DFT results

1. hydroxylated monoclinic HfO$_{2}$($\bar{1}$11) surface (2.3 terminal OH/nm², 2.3 bridging OH/nm²), surface Hf atom (bonded to 6 O, and to F of the adsorbate; 1.6 Å below the adsorbate-free surface's top heavy atom; one of 2 alike) beside intact adsorbed TaF5, surface coverage 0.76 nm⁻²: PBEsol ΔSCF on r²SCAN+rVV10 geometries (remark: its lab check passed, but had no case like this; partly dissociated, with a bond stretched by over 18%; its calibration, in a metal, may not carry over; a bond of the surface opens; less sure for a transition metal in a compound) core-level Hf 4f7/2 binding energy (from the vacuum level of the adsorbate-free surface, calibrated to one measured line) 21.35 eV
2. isolated Au atom adsorbed on 1L-WS$_{2}$ at +1.5% biaxial strain: transition-state theory on r²SCAN+rVV10 (remark: this method missed its lab check on barriers; the prefactor is assumed, and may be tenfold off) rate per path of hopping in the easiest direction (25 °C) 1.2e+11 s⁻¹, rate per path of hopping in the easiest direction (100 °C) 3.4e+11 s⁻¹
3. clean Ta(110) surface, C atom (in C2H5Ga; bonded to 2 H, C and Ga) of reacted GaEt3 (split into C2H5Ga (on Ta), C2H5 (on Ta), C2H4 (on Ta) and H (on Ta)), surface coverage 0.81 nm⁻²: r²SCAN+rVV10 (remark: other products may be lower) bond length C-H 1.09 Å, bond length C-C 1.53 Å, bond length C-Ga 1.97 Å, height above the adsorbate-free surface's top heavy atom 4.1 Å
4. amorphous Al$_{2}$O$_{3}$ sandwiched between W(110) electrodes with 6.2 additional O atoms/nm², O atom (bonded to 1 Si at 1.61 Å and 2 Al at 1.83 to 1.97 Å; bonded to the added Si; 3.8 Å into the amorphous Al2O3 from the electrode's outer plane) at Si on Al's site (3.1 Å into the amorphous Al2O3 from the electrode's outer plane) in a stack: LAK ΔSCF on r²SCAN geometries (remark: atoms' shifts narrowly missed their lab check; one small model of the interface; the stack has a lower, rebuilt form; includes a wider rearrangement of the stack; the oxide's binding energies are probably too high) core-level O 1s binding energy (from the Fermi level, calibrated to one measured line) 532.95 eV
5. neodymium-doped TiO$_{2}$ anatase (2 Nd in place of titanium and 1 vacant oxygen site in 16 formula units), energetically most favorable arrangement found, stress-free cell (P1), referred to ideal anatase axes with a ≤ b, mechanically clamped single-domain response at 0 K: r²SCAN+rVV10 with PBEsol's Born charges and ε∞ (remark: this method missed its lab check; the anatase cell is partly reconstructed; functionals give different space groups; the cell is polar, so this may be a frozen ferroelectric's response) middle principal static permittivity 40.1, highest principal static permittivity 62.9
6. β-Ga$_{2}$O$_{3}$, complex formed by a Be substitutional on Ga and a Fe substitutional on Ga, charge -1, spin 5/2, on the Ga site with 4 O at a mean 1.84 Å and the Ga site with 6 O at a mean 2.00 Å, about C1 symmetry, nucleus: O with 3 Ga at 1.86 to 2.08 Å and 1 Fe at 2.07 Å, 2.07 Å from the atom with the most spin: DD-PBE0 on HSE06 geometries isotropic ¹⁷O hyperfine coupling a -9.82 MHz, axial ¹⁷O hyperfine coupling b (A∥ = a + 2b) -2.77 MHz, quadrupole coupling eQVzz/h of ¹⁷O -2.58 MHz, net spin on the atom (in its Voronoi cell) 0.079 electrons
7. Gd-substituted polar orthorhombic Hf$_{0.75}$Zr$_{0.25}$O$_{2}$ with Gd on 6.25% of cation sites and 1.56% of the O sites vacant to compensate it, zero stress, one Hf$_{23}$Zr$_{7}$Gd$_{2}$O$_{63}$ SQS supercell, coherent switching path through the t-phase: r²SCAN+rVV10 (remark: the tetragonal structure is distorted) mean travel of the anions relative to the cations 0.537 Å, effective charge of an anion over its travel -1.95 e
8. NO adsorbed on bare Cu(100), coverage 0.99 per nm², intact: r²SCAN+rVV10 (remark: this method missed its lab check) adsorption energy (negative if bound) -1.52 eV
9. clean GaAs(110) surface, etch step *Ga + *AsH2 + HBr(g) → *Ga-Br + AsH3(g) (HBr turning AsH2 into AsH3; once the site has reacted with 2 HBr), simulation cell of 1.35 nm²: HSE06-D3(BJ)//r²SCAN+rVV10 (remark: not checked against measurements; the barrier may be largely the molecule's release from another site) activation barrier (from the adsorbed state) 0.46 eV, transition-state energy (relative to the separated reactants) -0.29 eV, reverse barrier (from the adsorbed products) 1.02 eV
10. Si(001)-(2×1) surface terminated with hydrogen except at the reaction site, band of the bend of GeH bonded to two Si (mixed with the bend of H bonded to Ge and Si; the higher in wavenumber of 2 such; one mode per cell) at the reacting site after the step Cl* + H* → HCl(g) (with both atoms from the first of two neighbouring top atoms that aren't dimerised (SiH-Cl and GeH-H); each site atom also has an outer H), in-plane cell area of 2.4 nm²: r²SCAN+rVV10 (remark: not checked against measurements; the product may have lower forms) infrared intensity (per cell, field normal to the surface) 0.0 km/mol
11. clean Ru(0001) surface, band of the bend of CH bonded to two C and two Ru (mixed with the skeletal bend at CH bonded to two C and two Ru; bend of CH bonded to two C and Ru; the lower in wavenumber of 2 such; one mode per cell) at the reacting site after the step RuCp2 → Ru(C5H5)* + C5H5*, in-plane cell area of 1.0 nm²: DFT (PBEsol) (remark: not checked against measurements; the product may have lower forms) infrared intensity (per cell, field normal to the surface) 1.6 km/mol
12. wurtzite AlN with Mg on 8.33% of the cation sites and Zr on 8.33% of the cation sites, (0001) film at -2% biaxial strain, one quasi-random Al40Mg4Zr4N48 cell, uniform polarization reversal through the layered hexagonal structure: DFT (LDA) (remark: the same calculation in r2SCAN+rVV10 missed its lab check; real films switch at far lower fields) intrinsic coercive field from the path's steepest slope (forward) 36.4 MV/cm, intrinsic coercive field from the path's steepest slope (backward) 35.9 MV/cm
13. the reaction SiHCl3* → SiHCl2* + Cl* on Ni/Si-terminated NiSi(111) precovered with 1.9 Me-amd per nm², 1.54 nm² cell, Me-amd: N,N'-dimethylacetamidinate: RPBE//rev-vdW-DF2 (remark: the layer rearranges into a higher form than its reference, and a lower one may exist; the search may have missed a lower arrangement of the layer; the path may rise further; only an estimate, as no saddle converged; the reactant is unbound in this method, so this means little) activation barrier from the adsorbed reactant 0.96 eV
14. HfSiO$_{4}$ [I4$_{1}$/amd], vanadium substitutional on Si: r²SCAN with HSE06 band edges (remark: such peaks were too low in GaN; this method missed its lab check on levels) emission peak if radiative (electron capture at charge +1) 2.61 eV
15. bond scission in SiHBr$_{3}$* yielding SiBr$_{3}$* + H* on Si-terminated HfSi(210) (axes chosen so that b < c < a): r²SCAN+rVV10//rev-vdW-DF2 (remark: the same calculation in rev-vdW-DF2 missed its lab check; it probably has a faster way to split) activation barrier from the adsorbed reactant 0.01 eV, energy of the transition state relative to the gas-phase reactant -2.05 eV
16. RhSi [Pnma], interstitial C atom, other low-energy C position, 1 Si + 3 Rh coordination, distance to nearest ideal Si site 1.50 Å: DFT (r2SCAN) vibrational energy ħω of C in the fixed host (lowest of three modes) 60 meV, vibrational energy ħω of C in the fixed host (middle of three modes) 66 meV, vibrational energy ħω of C in the fixed host (highest of three modes) 96 meV
17. polar orthorhombic (Pca21) Hf0.5Zr0.5O2 with uncompensated vacancies on 3.12% of the O sites, clamped to the polar phase's (001) plane at -2% biaxial strain, in its own lowest orientation, one quasi-random Hf16Zr16O62 cell: DFT (LDA) (remark: not checked against measurements) energy relative to the polar Pca21 film -20.7 meV per formula unit
18. 1.5% biaxially tensile-strained SiO$_{2}$/Si(001) stack, Si atom (bonded to 4 O at 1.62 to 1.64 Å; 5.4 Å from the defect's centre; 4.0 Å into the amorphous SiO2 from the other interface) at interstitial H (charge +1; 4.7 Å into the amorphous SiO2 from the interface) in a stack: PBEsol ΔSCF on HSE06 geometries (remark: atoms' shifts narrowly missed their lab check; one small model of the interface; the frozen core made Si's shifts 12% too large in test molecules) core-level Si 2p binding-energy shift (relative to the same atom without the defect) 0.48 eV, initial-state part of the Si 2p shift (relative to the same atom without the defect) 0.49 eV, final-state (screening) part of the Si 2p shift (relative to the same atom without the defect) -0.01 eV
19. interstitial H near the interface of amorphous SiO2 on β-Ga2O3(010), 1.6 Å into the amorphous SiO2 from interface 2, bonded to 1 O at charge +1, bonded to 1 Ga at charge -1: hybrid DFT (HSE06) (remark: one site in one model; a metastable level; includes a wider rearrangement of the stack; the H stays a proton, with its electrons on the stack's own atoms; its depth differs with its charge; this method missed its lab check) transition level above valence band of β-Ga2O3 (0/-1) 2.39 eV, transition level below conduction band of β-Ga2O3 (0/-1) 1.81 eV, transition level above valence band of amorphous SiO2 (0/-1) 2.18 eV, transition level below conduction band of amorphous SiO2 (0/-1) 5.29 eV
20. ScAl [Pm$\bar{3}$m], Sn diffusion via vacancies, substitutional on the Al site, paired with V_Al: PBEsol on r²SCAN geometries (remark: the same calculation in r2SCAN missed its lab check; the whole cell distorts, so it may depend on the cell's size; an upper bound) activation energy of diffusion at a fixed vacancy concentration 2.38 eV
21. polar orthorhombic (Pca21) Hf0.5Zr0.5O2 with Ge on 3.12% of the cation sites and Ce on 3.12% of the cation sites, stress-free, one quasi-random Hf15Zr15GeCeO64 cell, uniform polarization reversal with oxygen crossing the cation planes, through Pbcm: r²SCAN+rVV10 (remark: not checked against measurements) switching barrier 148.9 meV per formula unit, energy of the reversed state relative to the start, with the dopants left in place 2.1 meV per formula unit, spontaneous polarization (half the charge switched along c) 71.9 μC/cm²
22. the reaction Cu(dmap)2* → Cu(dmap)* + dmap* on Al-terminated θ-CuAl2(001) precovered with 2.7 CH3CH(CH2)CH3 per nm², 1.83 nm² cell, dmap: 1-dimethylamino-2-propoxide: rev-vdW-DF2 (remark: this method missed its lab check on clean surfaces' barriers; the surface itself rearranges; the layer rearranges into a higher form than its reference, and a lower one may exist; the search may have missed a lower arrangement of the layer; it binds differently on the clean surface; the clean surface's value is doubtful) energy of the transition state less that on the clean surface, both relative to the gas 0.64 eV
23. MoBr4 adsorbed on Mo(110) precovered with 10.7 H per nm², 1.12 nm² cell: rev-vdW-DF2 (remark: it may split as it lands) shortest bond from adsorbate Mo to surface Mo 2.56 Å, shortest bond from adsorbate Br to surface Mo 2.74 Å, longest Mo-Br bond length within the adsorbate 2.83 Å
24. initially bare MgO(100) in which 0.7 O per nm² have been substituted by S, surface area of 1.41 nm² per cell: HSE06//r²SCAN+rVV10 highest occupied level of the slab's upper half (relative to vacuum) -6.02 eV, lowest unoccupied level of the slab's upper half (relative to vacuum) -1.14 eV
25. non-crystalline In–Ga–Zn oxide with [In]:[Ga]:[Zn] = 5:1:3, O atom (bonded to 2 In and 1 Ga at 1.85 to 2.20 Å), no defects, quench #5: HSE06 on r²SCAN geometries (remark: such values missed their lab check; a learned potential made the glass) quadrupole coupling C_Q of ¹⁷O 4.54 MHz
26. amorphous oxide of In and Ga in the atomic ratio 1:2, O atom (bonded to 1 In and 3 Ga; to 3 Ga without the defect; 3.61 Å from the defect) at an O vacancy holding two H (charge +2; as one H on metal and a hydroxyl; the missing O was bonded to 2 In and 1 Ga; nearest metals Ga at 1.9 Å, In at 2.3 Å, In at 2.4 Å, In at 3.4 Å and Ga at 3.5 Å): DFT (r2SCAN) (remark: such values missed their lab check; a learned potential made the glass; includes a lasting rearrangement of the glass) quadrupole coupling C_Q of ¹⁷O -5.42 MHz, field-gradient asymmetry η 0.70
27. Mo$_{3}$Al [Pm$\bar{3}$n], V_Al–C complex: RPBE on rescaled r²SCAN geometries (remark: not checked against measurements) log10 of the vacancies per host atom needed to trap half of the C (100 °C) -25.1, log10 of the vacancies per host atom needed to trap half of the C (400 °C) -14.4, log10 of the vacancies per host atom needed to trap half of the C (800 °C) -9.4
28. Si-substituted α-Ga$_{2}$O$_{3}$ (R-3c) ([Si] = 1.3×10²¹ cm⁻³, 3.12% of Ga sites), neutral dopants arranged periodically, fixed undoped r2SCAN cell, without spin-orbit interaction: LAK on r²SCAN geometries (remark: the same calculation in HSE06 missed its lab check) Fermi level above the valence band edge 5.019 eV, optical effective mass of the electrons 0.443 m_e, unscreened plasma energy 2.01 eV
29. wurtzite AlN [P63mc], Sb on N's site, charge +3, spin 3/2, about C3v symmetry, nucleus: N with 4 Al at 1.83 to 1.92 Å, 3.17 Å from the atom with the most spin, mean of 6 alike: PBEsol on HSE06 geometries (remark: the ground state is unsure; the sign means little, as η is near 1) quadrupole coupling eQVzz/h of ¹⁴N -0.30 MHz
30. Ta$_{4}$N$_{3}$ [I4/mmm], migration of the C interstitial, path involves N kick-out, forming C_N: RPBE on rescaled r²SCAN geometries (remark: not checked against measurements; a lower path may have been missed) migration barrier for diffusion within the (001) plane (without zero-point energy) 4.08 eV, migration barrier for diffusion within the (001) plane (with zero-point energy from r2SCAN) 4.06 eV
31. HfZrO$_{4}$ [Pc], complex formed by a La substitutional on Hf and an interstitial H atom, polar orthorhombic phase, Hf and Zr in alternate (001) planes, charge +1, spin 1/2, about C1 symmetry, nucleus: O with 1 O at 2.07 Å, 1 Hf at 2.09 Å, 1 Zr at 2.11 Å and 1 La at 2.31 Å, with the most spin: hybrid DFT (HSE06) (remark: a lower, rearranged state exists) isotropic ¹⁷O hyperfine coupling a -60.3 MHz, axial ¹⁷O hyperfine coupling b (A∥ = a + 2b) -85.5 MHz, quadrupole coupling eQVzz/h of ¹⁷O -8.83 MHz, field-gradient asymmetry η 0.38, net spin on the atom (in its Voronoi cell) 0.518 electrons, net s spin on the atom (in its PAW sphere) 0.011 electrons
32. CH3NC(CH3)NCH2 adsorbed on Al-terminated Ni2Al3(10-11): RPBE//rev-vdW-DF2 (remark: the same calculation in rev-vdW-DF2 missed its lab check on binding energies) harmonic free energy of adsorption at 10 Pa (200 °C) -1.39 eV, harmonic free energy of adsorption at 10 Pa (300 °C) -1.08 eV, harmonic free energy of adsorption at 10 Pa (400 °C) -0.77 eV